orthorhombic CuPt(110) (Pmc2<sub>1</sub>, #26), 11.4 Å thick layer; DFT-r2SCAN; density of states within about 0.2 eV of the Fermi energy: 0.723 states/eV per atom
tetragonal Sn<sub>2</sub>Pb<sub>2</sub>S<sub>3</sub>Se(110) (P4mm, #99), 8.8 Å thick layer; DFT-PBEsol; surface energy: 0.29 J/m²
cubic PdRhYCa (F-43m, #216); DFT-PBEsol; density of states within about 0.4 eV of the Fermi energy: 0.452 states/eV per atom
ScV2B6 (P6/mmm), Mn substituting for V, 1 in 12; r²SCAN+rVV10 (remark: doubtful: the cells may be in different spin or electronic states, so their differences needn't come from the stated change); density of states within about 0.4 eV of the Fermi energy: 0.242 states/eV per atom
hexagonal Ga<sub>3</sub>Y<sub>10</sub>As<sub>3</sub> (P-62m, #189), neutral gallium-on-yttrium antisite (Ga<sub>Y</sub>) (8-fold site), supercell of 32 atoms; r²SCAN+D3(BJ); density of states within about 0.4 eV of the Fermi energy: 0.587 states/eV per atom
triclinic Al<sub>5</sub>Ag<sub>4</sub>(100) (P-1, #2), 12.1 Å thick layer; DFT-r2SCAN; vacuum work function: 4.21 eV
TaVO5 (Pmc21), neutral V-on-Ta antisite, 28-atom cell, from the pure elements; DFT-HSE06 (remark: doubtful: it includes the strain energy of another functional's geometry); defect formation energy: 1.66 eV
cubic UB<sub>12</sub> (uranium dodecaboride) (Fm-3m, #225), (001) facet, 3.7 Å thick layer; rVV10 (remark: doubtful: it includes the strain energy of another functional's geometry); surface energy: 3.98 J/m²
monoclinic HgMnCa<sub>4</sub>O<sub>6</sub> (C2/m, #12); DFT-PBEsol; volume per atom: 13.1 Å^3/atom
Co3IrPt4Si4 (I-42m); SOGGA11; volume per atom: 13.5 Å^3/atom
cubic yttrium(III) oxide (Ia-3, #206); mBJ; theoretical largest eigenvalue gap in the neighborhood of the Fermi level: 5.957 eV; theoretical energy gap between occupied and unoccupied states: 5.957 eV; vs measured: band gap = 5.6 eV (approximate)
rhombohedral V<sub>2</sub>SrBa<sub>2</sub>O<sub>8</sub> (R-3m, #166), neutral vacant vanadium site (Va<sub>V</sub>), supercell of 26 atoms; RS-DDH (remark: doubtful: the cell's symmetry or starting geometry may have kept it from a lower structure); theoretical largest eigenvalue gap in the neighborhood of the Fermi level: 2.689 eV; theoretical energy gap between occupied and unoccupied states: 2.689 eV; cell spin magnetic moment: 1 μ_B; maximum site-projected spin moment: 0.264 μ_B
hexagonal GaRuMg<sub>2</sub> (P6<sub>3</sub>/mmc, #194), cobalt-on-ruthenium substitution (Co<sub>Ru</sub>), substituted fraction x = 1/8; PET-OMat-S (machine-learned potential); energy of substitution: 0.24 eV
rhombohedral NiCoFe<sub>2</sub>(11-20) (R3m, #160), 3.7 Å thick layer; DFT (LDA); density of states within about 0.2 eV of the Fermi energy: 1.386 states/eV per atom; spin polarization near the Fermi level: -73.63 %; maximum site-projected spin moment: 2.989 μ_B
cubic ZnAuGe (F-43m, #216); DFT-PBEsol; E<sub>form</sub>: -0.09 eV atom⁻¹
hexagonal CdBaOS (P6<sub>3</sub>mc, #186); DFT-PBEsol; volume per atom: 23.3 Å^3/atom
tetragonal Al<sub>2</sub>Ru (I4/mmm, #139), arsenic-on-aluminum substitution (As<sub>Al</sub>), substituted fraction x = 1/18; TM (remark: doubtful: it includes the strain energy of another functional's geometry); energy of substitution: 1.24 eV
orthorhombic Zn<sub>3</sub>AuCa(110) (Cmcm, #63), 5.1 Å thick layer; DFT-PBEsol (remark: doubtful); density of states within about 0.2 eV of the Fermi energy: 0.460 states/eV per atom
NbIr (P4/mmm), Ni substituting for Nb, 1 in 16; DFT-r2SCAN (remark: doubtful); energy of substitution: 0.44 eV
orthorhombic TiHf<sub>2</sub>N(100) (Immm, #71), 11.3 Å thick layer; DFT-r2SCAN; surface energy: 2.61 J/m²
Rh4Co5 (I4/mmm); rev-vdW-DF2; density of states within about 0.2 eV of the Fermi energy: 1.473 states/eV per atom; spin polarization near the Fermi level: -13.16 %; maximum site-projected spin moment: 1.531 μ_B
monoclinic WAs<sub>2</sub> (tungsten diarsenide) (C2/m, #12), (010) facet, 9.9 Å thick layer; DFT-r2SCAN; surface energy: 1.40 J/m²
cubic ZnPtHfMg(110) (F-43m, #216), 6.8 Å thick layer; DFT-PBEsol; density of states within about 0.2 eV of the Fermi energy: 0.720 states/eV per atom
Ti2Ni2AlBi (I-42d), (110) surface, 6.2 Å film; DFT-PBEsol; vacuum work function: 4.16 eV